r2SCAN+rVV10 run on isolated Mn atom adsorbed at the B-type ledge of Al(111) (triangular microfacet geometry) (remark: the adatom is metastable, as it's lower once it enters or rearranges the surface) finished: d_NN(Al) at the step foot = 2.56 Å, absolute Hirshfeld spin moment at the foot of the step = 4.08 Bohr magnetons